the reaction of adsorbed MoF5 with adsorbed B to give adsorbed MoF4 and adsorbed BF on Mo(110) pre-covered with 23.2 B atoms per nm² (1.12 nm² cell) was studied in harmonic transition-state theory on r2SCAN+rVV10//rev-vdW-DF2 (remark: the same calculation in rev-vdW-DF2 missed its lab check on clean surfaces' barriers; an adsorbed state may be short-lived; a ligand has nearly left the adsorbed molecule; the barrier may be too high, as the path starts above the reactants' lowest state; only an estimate, as no saddle converged), where its lg(k_rev/s⁻¹) at 300 °C, site-normalised, unit coverages equals -13.5. Within harmonic transition-state theory on rev-vdW-DF2, the reaction Ru(CH2CHCHCH2)(PhEt)* + O* → Ru(cyclo[C(CH2CH2)CHCHCHCHCH])(CH2CHCHCH2)* + OH* on Ru(10-15) (PhEt: ethylbenzene) (remark: this method missed its lab check on barriers; a bond is so stretched that an adsorbate may be little more than its pieces; only an estimate, as no saddle converged; further bonds break past the saddle) is found to have a lg(k_rev/s⁻¹) at 300 °C, site-normalised, unit coverages of -10.5. Within harmonic transition-state theory on r2SCAN+rVV10//rev-vdW-DF2, the reaction Si2H6* → SiH3SiH2* + H* on Si-terminated hexagonal MoSi2(10-11) (remark: the same calculation in rev-vdW-DF2 missed its lab check on barriers; a bond is so stretched that an adsorbate may be little more than its pieces; the saddle is mainly another motion than the bond's breaking) is found to have a lg(k_rev/s⁻¹) at 300 °C, site-normalised, unit coverages of -0.3. Within harmonic transition-state theory on rev-vdW-DF2, SiFI2* → SiI2* + F* on the Si-terminated NbSi2(10-12) surface (remark: this method missed its lab check on barriers; the surface itself rearranges) is found to have a lg(k_rev/s⁻¹) at 300 °C, site-normalised, unit coverages of 8.5.